Calculated properties

## bare (111) surface of cubic bixbyite In₂O₃, surface In atom (bonded to 5 O, and to Cl of the adsorbate; 1.0 Å below the adsorbate-free surface's top heavy atom; one of 2 alike) beside the adsorbed product of the step HfCl4 → HfCl3* + Cl*, areal coverage of 0.56 per square nanometer
PBEsol ΔSCF on r2SCAN+rVV10 geometries results
remark: its lab check passed, but had no case like this; its calibration, in a metal, may not carry over; the product may have lower forms
In 3d5/2 core ionization energy (relative to the vacuum level of the surface with no adsorbate, calibrated using one experimental peak): 449.39 eV

## α-Al₂O₃ (0001) (hydroxylated, bridging OH: 15.3 nm⁻²), In atom (in C2H6In; bonded to 2 C, and to 2 O of the surface) of the adsorbed product of the step O-H* + InMe3 → O-InMe2* + CH4, areal coverage of 0.73 per square nanometer
HSE06 ΔSCF on r2SCAN+rVV10 geometries results
remark: its lab check passed, but had no case like this; its calibration, in a metal, may not carry over; the product may have lower forms
In 3d5/2 core ionization energy (relative to the vacuum level of the surface with no adsorbate, calibrated using one experimental peak): 448.81 eV

## bare CoSi₂(111) slab whose topmost trilayer is Si–Co–Si, In atom (bonded to 3 Cl, and to Co and Si of the surface) of intact adsorbed InCl3, areal coverage of 0.91 per square nanometer
PBEsol ΔSCF on r2SCAN+rVV10 geometries results
remark: its lab check passed, but had no case like this; its calibration, in a metal, may not carry over; at best metastable, as a reacted form is lower
binding energy E_b of the indium 3d5/2 level with respect to the Fermi energy after calibration to one experimental line: 444.60 eV

## bare non-crystalline InGaZnO₄, surface In atom (bonded to 3 O, and to C of the adsorbate; 0.5 Å below the adsorbate-free surface's top heavy atom) beside reacted (3-dimethylaminopropyl)dimethylindium (split into C6H15InN (on O) and CH3 (on In)), areal coverage of 0.86 per square nanometer
PBEsol ΔSCF on r2SCAN+rVV10 geometries results
remark: its lab check passed, but had no case like this; one small patch, and a learned potential made the glass; its calibration, in a metal, may not carry over; other products may be lower
In 3d5/2 core ionization energy (relative to the vacuum level of the surface with no adsorbate, calibrated using one experimental peak): 449.85 eV